DFT results

| Compound | Symmetry | Method | Result |
|---|---|---|---|
| cesium lithium hafnium telluride Cs₂Li₂HfTe₄ | C222, orthorhombic | r2SCAN+rVV10 | mean Bader charge on cesium atoms 0.79 e; mean Bader charge on lithium atoms 0.87 e; mean Bader charge on hafnium atoms 1.71 e; mean Bader charge on tellurium atoms -1.26 e |
| potassium neptunium tin sulfide K₃NpSn₂S₆ | C2/m, monoclinic | r2SCAN+rVV10 | mean Bader charge on potassium atoms 0.80 e; mean Bader charge on neptunium atoms 2.00 e; mean Bader charge on tin atoms 1.20 e; mean Bader charge on sulfur atoms -1.13 e |